HSE06 on r2SCAN geometries predicts that an O atom (bonded to 2 In and 1 Ga at 1.83 to 2.22 Å) in low-density a-InGaZnO4 (ρ = 4.75 g/cm³) (defect-free, melt-quenched sample 7) (remark: such values missed their lab check; a learned potential made the glass; the sign means little, as η is near 1) has a C_Q (e²qQ/h) of ¹⁷O of 3.31 MHz.